First-principles data

formula; symmetry; system; functional; result
CuNi3Co2; P-3m1, trigonal; neutral vacant Ni site, cell size N_atoms = 36; PBEsol; "average DOS within approximately ±0.4 eV of the Fermi level 1.239 states/eV per atom; spin polarisation near the Fermi level -62.85 %; total spin magnetic moment of the cell 29.77 Bohr magnetons; largest local spin magnetic moment μ_spin 1.740 Bohr magnetons"
PbLa2I2; P-3m1, trigonal; free-standing 2D crystal, layer number N = 1; rVV10; computed bandgap energy 0.28 eV